DFT results

## trigonal ordered In0.75Ga0.25Se (space group P3m1), -0.8% uniaxial deformation along [11-20]
PBE0@PBE results
computed band gap: 1.75 eV